Computed values

| formula | symmetry | system | method | remark | result |
|---|---|---|---|---|---|
| Ga2AlB2N5 | R3m | at 3 GPa | r2SCAN | - | orientationally averaged effective hole mass (harmonic average) 0.711 mₑ |
| IBr3 | #2 | - | TASK | - | orientationally averaged effective hole mass (harmonic average) 2.246 mₑ |
| RuBi4Br2 | I4/m | +1% biaxial strain in the (110) plane | r²SCAN+D3(BJ) | doubtful: the cells may differ in a second way, such as a distortion that only some of them made, so their differences needn't come from the stated change | orientationally averaged effective hole mass (harmonic average) 2.675 mₑ; strain energy 0.224 meV per atom; mean in-plane stress (negative in compression) 0.259 GPa |
| CdHgZn3Se5 | #44 | +2% equibiaxial strain in (001) | PBEsol | - | orientationally averaged effective hole mass (harmonic average) 0.123 mₑ; strain energy 3.351 meV per atom; mean in-plane stress (negative in compression) 1.132 GPa |
| HgZnS2 | #160 | - | AM05 | - | orientationally averaged effective hole mass (harmonic average) 0.204 mₑ |
| CsKPH5 | #8 | - | optB88-vdW | doubtful | orientationally averaged effective hole mass (harmonic average) 2.036 mₑ |
| BeMgHgSe3 | #8 | - | PBEsol | doubtful | orientationally averaged effective hole mass (harmonic average) 0.325 mₑ |
| Ti3Pt3Ge2Si | #44 | -1.6% equibiaxial strain in (001) | PBEsol | - | orientationally averaged effective hole mass (harmonic average) 0.692 mₑ; strain energy 5.614 meV per atom; mean in-plane stress (negative in compression) -3.207 GPa |
| Li7TaO6 | #146 | - | r2SCAN | - | orientationally averaged effective hole mass (harmonic average) 1.205 mₑ |
| LiHfIrSn | F-43m | - | LDA | - | orientationally averaged effective hole mass (harmonic average) 0.633 mₑ; Hill-averaged shear modulus G_H 84.23 GPa; Hill-averaged Young's modulus 216.4 GPa; elastic modulus C11 238.2 GPa; elastic modulus C12 132.3 GPa |
| Ga7AlTe2Se6 | #156 | +2% strain applied along the [1-100] axis | GLLB-SC | - | orientationally averaged effective hole mass (harmonic average) 0.343 mₑ |
| tetragonal trizinc diphosphide | - | +1.2% strain applied along the [001] axis | r2SCAN | - | orientationally averaged effective hole mass (harmonic average) 0.241 mₑ; strain energy 0.532 meV per atom; tension-positive uniaxial stress 0.976 GPa |
| SrLaAlO4 (lanthanum strontium aluminate) | #107 | - | HSE06 | doubtful | orientationally averaged effective hole mass (harmonic average) 1.724 mₑ |
| Zn3HgS3Se | Amm2 | - | PBEsol | - | orientationally averaged effective hole mass (harmonic average) 0.246 mₑ; Hill-averaged shear modulus G_H 26.46 GPa; Hill-averaged Young's modulus 70.51 GPa; Poisson's ratio (Hill) 0.333; longitudinal sound velocity v_l (polycrystalline) 4.367 km s⁻¹ |
| MnO2 | I4/m | - | optPBE-vdW | not the ground state; doubtful | orientationally averaged effective hole mass (harmonic average) 7.247 mₑ |
| C30H18 | #15 | P = 8 GPa | AK13 | - | orientationally averaged effective hole mass (harmonic average) 1.197 mₑ |